First-principles data

| Compound | Space group | Case | Method | Remark | Result |
|---|---|---|---|---|---|
| (010) monoclinic NiV2O10P2 surface | P21/c | a half layer of O termination above V, from the bulk band edges | r2SCAN+U | - | ionization potential 6.23 eV |
| tetragonal GaAg2BS4 | I-4 | - | r2SCAN with HSE06 band edges | - | p type limit above valence band -0.14 eV; n type limit below conduction band 1.45 eV |
| YScO3 | Ibca | Y on Sc's site, site 8c at 0.46 0 0.25 | r2SCAN with HSE06 band edges | further charges may be stable | transition level above valence band (0/-1) 5.18 eV; transition level below conduction band (0/-1) 0.44 eV |
| orthorhombic Bi3B5O12 | Pnma | Be substituting for B, Wyckoff 4c, x = 0.44, y = 0.25, z = 0.61, in the chemical potential limit that most favors the defect | r2SCAN+rVV10 with HSE06 band edges | further charges may be stable | formation energy with Fermi level in mid gap -0.06 eV |
| orthorhombic Bi2GeO5 | Cmc21 | self-trapped electron polaron | r²SCAN | no self-trapped carrier was found | trapping energy 0.00 eV |
| (11-1) monoclinic GaAgSeS surface | Cc | Ag termination above S, from the bulk band edges | r²SCAN | - | electron affinity 4.49 eV |
| NaCa2Si3O8(OH) | P-1 | Si vacancy, site 2i at 0.15 0.55 0.78, in the growth that favours it most | r2SCAN with HSE06 band edges | - | formation energy with Fermi level at valence band top (charge +2) 2.36 eV; formation energy with Fermi level at valence band top (charge +1) 3.62 eV; formation energy with Fermi level at valence band top (charge 0) 5.46 eV; formation energy with Fermi level at valence band top (charge -1) 7.96 eV; formation energy with Fermi level at valence band top (charge -2) 11.00 eV; formation energy with Fermi level at valence band top (charge -3) 15.36 eV |
| monoclinic InLiP2Se6 | C2 | - | r2SCAN+rVV10 | - | volume 24.3 Å³ per atom |
| hexagonal MgBa3Sb2O9 | P63/mmc | Mg monovacancy | r2SCAN with HSE06 band edges | - | zero phonon line (electron capture at charge -1) 3.71 eV; relaxation energy (electron capture at charge -1) 1.34 eV; mean phonon energy (electron capture at charge -1) 48 meV; lower bound on the Huang Rhys factor (electron capture at charge -1) 27.7; classical barrier to nonradiative capture (electron capture at charge -1) 1.05 eV; emission peak if radiative (electron capture at charge -1) 2.37 eV |
| hexagonal ordered MoSe1.5S0.5 | P-6m2 | S monovacancy, optimal growth conditions for forming the defect | r2SCAN+rVV10 with HSE06 band edges | - | formation energy with Fermi level in mid gap 1.99 eV |
| InAs2Se6 | C2/c | (001) surface, ending in AsSe over Se | r2SCAN+rVV10 | - | outer atoms move out from slab middle (Se) -0.08 Å; outer atoms move out from slab middle (As) -0.71 Å |
| BaY2Si2O7F2 | P-1 | P on Si's site, site 2i at 0.37 0.75 0.57 | r2SCAN with HSE06 band edges | - | unpaired electrons (charge +1) 0.00; unpaired electrons (charge 0) 1; unpaired electrons (charge -1) 0.00; unpaired electrons (charge -3) 0.00 |